{"compound": "HfZrO₄", "space_group": "Pc, No. 7", "system": "fluorine-on-oxygen substitution, O position, neighbour shell 1 Hf + 2 Zr averaging 2.11 Å, spin moment 1 μB at q = 0, 0 μB at q = -1", "method": "HSE06 + one-dimensional multiphonon theory", "remark": "a lower electronic state was found; such values missed their lab check badly, and real capture can be far faster", "electron trapping cross-section at 300 K, direct multiphonon mechanism, trap charge 0 before capture [cm²]": 1.5e-16, "electron trapping cross-section at 150 K, direct multiphonon mechanism, trap charge 0 before capture [cm²]": 4.9e-18, "electron trapping cross-section at 450 K, direct multiphonon mechanism, trap charge 0 before capture [cm²]": 5.5e-16, "nonradiative electron capture coefficient at 300 K, direct multiphonon emission, for a center initially in charge state 0 [cm³/s]": 1.3e-09, "Ea of the electron capture cross section around 300 K, defect initially in charge state 0 [eV]": 0.10}
{"compound": "monoclinic HfO₂", "space_group": "P2₁/c, No. 14", "system": "tungsten–vacancy complex (W_Hf–V_Hf), N↑ − N↓ equivalent to 0 μB at q = -2 and 1 μB at q = -3", "method": "DD-r2SCAN + one-dimensional multiphonon theory with HSE06 coupling", "remark": "such values missed their lab check badly, and real capture can be far faster", "electron trapping cross-section at 300 K, direct multiphonon mechanism, trap charge -2 before capture [cm²]": 1.3e-23}
{"compound": "4H-SiC", "system": "carbon–magnesium complex (C_Si–Mg_Si), kk configuration on Si sites, total magnetic moment 1 μ_B for q = -1 and 0 μ_B for q = -2", "method": "HSE06 + one-dimensional multiphonon theory", "remark": "other routes probably dominate; such values missed their lab check badly, and real capture can be far faster", "electron trapping cross-section at 300 K, direct multiphonon mechanism, trap charge -1 before capture [cm²]": 6.6e-22, "electron trapping cross-section at 150 K, direct multiphonon mechanism, trap charge -1 before capture [cm²]": 1.1e-22, "electron trapping cross-section at 450 K, direct multiphonon mechanism, trap charge -1 before capture [cm²]": 2.9e-21, "nonradiative electron capture coefficient at 300 K, direct multiphonon emission, for a center initially in charge state -1 [cm³/s]": 1.3e-14, "Ea of the electron capture cross section around 300 K, defect initially in charge state -1 [eV]": 0.08}